Task: estimate the PET-OMat-S (machine-learned potential) result for AlGaAs2 (P4/mmm).
Answer: ΔE_f -0.09 eV/atom

Q: What does Stillinger-Weber (force field) give for Cd2Zn2S3Se (P3m1)?
A: The min. optical phonon freq. at Γ (imag. as negative) is 56.12 1/cm.